DFT results

Compound, Symmetry, System, Method, Mean distance to the closest neighbouring atom [Å], z_max − z_min of the slab's atomic positions [Å], Shortest interatomic distance [Å]
HfTiSbP, P63mc, "(11-20) surface, 7.5 Å film", DFT-PBE, 2.511, 6.086, 2.372